First-principles data

compound, space group, functional, hole mass (harmonic mean over directions) [m_e]
SnLa2SrO6, R-3, r2SCAN, 1.215
MgSbTe2Br, C2/m, LDA, 0.410